First-principles data

With r²SCAN, we obtain for the chlorine–phosphorus complex (Cl_Se–P_Se) in 2H-WSe₂ a complex binding energy (positive if bound) for Cl_Se[+] + P_Se[−] -> (Cl_Se-P_Se)[0] of 0.49 eV.
With HSE06, we obtain for the hafnium–vacancy complex (Hf_In–V_O) in ZnGaInO₄ (P2/m) (ordered alloy phase) a complex binding energy (positive if bound) for Hf_In[+] + V_O[2+] -> (Hf_In-V_O)[3+] of -0.44 eV and a complex binding energy (positive if bound) for Hf_In[+] + V_O[0] -> (Hf_In-V_O)[+] of -0.33 eV.
Calculations on the magnesium–zirconium complex (Mg_Hf–Zr_Hf) in monoclinic HfO₂ (P2₁/c) with r²SCAN yield a complex binding energy (positive if bound) for Mg_Hf[0] + Zr_Hf[0] -> (Mg_Hf-Zr_Hf)[0] of 0.03 eV and a complex binding energy (positive if bound) for Mg_Hf[2−] + Zr_Hf[0] -> (Mg_Hf-Zr_Hf)[2−] of 0.06 eV.
With r²SCAN, we obtain for Ta on Hf's site next to Y on Zr's site in HfZrO4 (Pc) (an ordered alloy) (remark: some electrons of Ta_Hf–Y_Zr(-3) may be the host's own) a complex binding energy (positive if bound) for Ta_Hf[2−] + Y_Zr[−] -> (Ta_Hf-Y_Zr)[3−] of -0.04 eV.
With HSE06, we obtain for the aluminum–carbon complex (Al_B–C_N) in hexagonal BN (remark: some electrons of Al_B(-2) may be the host's own) a complex binding energy (positive if bound) for Fermi energy at the conduction band edge of -1.09 eV.
Calculations on the antimony–oxygen complex (Sb_Si–Oᵢ) in Si with HSE06 yield a complex binding energy (positive if bound) for Fermi energy at the valence band edge of -0.03 eV, a complex binding energy (positive if bound) for Fermi energy at mid-gap of -0.03 eV, a complex binding energy (positive if bound) for Fermi energy at the conduction band edge of -0.03 eV and a complex binding energy (positive if bound) for neutral defects of -0.03 eV.
With HSE06, we obtain for Ge on Si's site next to S on C's site in 4H-SiC (P63mc) a complex binding energy (positive if bound) for Ge_Si[0] + S_C[2+] -> (Ge_Si-S_C)[2+] of -0.07 eV, a complex binding energy (positive if bound) for Ge_Si[0] + S_C[+] -> (Ge_Si-S_C)[+] of -0.08 eV and a complex binding energy (positive if bound) for Ge_Si[0] + S_C[0] -> (Ge_Si-S_C)[0] of -0.07 eV.
With HSE06, we obtain for the beryllium–vacancy complex (Be_Ga–V_O) in beta-Ga₂O₃ a complex binding energy (positive if bound) for Fermi level at the host's own trapped hole's level of 0.60 eV, a complex binding energy (positive if bound) for Fermi energy at mid-gap of 1.87 eV, a complex binding energy (positive if bound) for Fermi energy at the conduction band edge of 0.25 eV and a complex binding energy (positive if bound) for neutral defects of 2.01 eV.